First-principles data

Within r²SCAN molecular dynamics, the recoil ejection of HfF from the surface of bare a-HfO2 modified by 2:1 F-for-O replacement (10.0/nm²) (kick along the outward normal to the group HfF as a whole with ligands that it shared with its neighbours, which has 3 Hf-O, 2 Hf-F and 1 F-Hf bonds to the surface and whose Hf lies 3.39 Å below the highest atom, 1.19 nm² cell at 0 K, one trajectory after a recoil of 18.36 eV, the departing fragment being the kicked atoms with any ligands that hung on them, less any that have broken away) (remark: may be off, as the trajectory didn't conserve energy well; a learned potential made the glass) is found to have a magnetic moment within the departing fragment's atomic spheres (at 330.32 fs) of 0.01 μB and a magnetic moment within the departing fragment's atomic spheres (at 363.22 fs) of 0.00 μB.